r2SCAN meta-GGA run on titanium monosilicide (TiSi) [Pnma, orthorhombic], titanium vacancy adjacent to the carbon interstitial, in a hole beside the vacant site (remark: not checked against measurements) finished: formation energy relative to that of another arrangement of the same pair = -0.27 eV, ΔEf relative to the most stable C site (Ti-rich limit set by E_f = 0 for a native defect) = 5.10 eV, ΔEf relative to the most stable C site (Si-rich limit set by E_f = 0 for a native defect) = 0.00 eV, formation energy above that of the most favorable C site, for chemical potentials at the middle of their allowed range = 1.62 eV